Simulation summary

r2SCAN+rVV10 predicts that monoclinic YScTaNbO8 in P2, no. 3 (remark: doubtful: it includes the strain energy of another functional's geometry) has an energy of mixing from YScNb2O8 and YScTa2O8 in the P2 structure of 0.686 meV/atom.